Simulation summary

Task: estimate the RPBE ΔSCF on r2SCAN+rVV10 geometries result for a surface Co atom (bonded to 7 Si, and to Se of the adsorbate; 0.5 Å below the adsorbate-free surface's top heavy atom) beside reacted H2Se (split into HSe (on Co and Si) and H (on Co)) on bare CoSi2(111), ending in a Si-Co-Si trilayer (coverage 0.91 per nm²) (remark: its lab check passed, but had no case like this; its calibration, in a metal, may not carry over; other products may be lower).
Answer: core-level Co 2p3/2 binding energy (from the Fermi level, calibrated to one measured line) 778.39 eV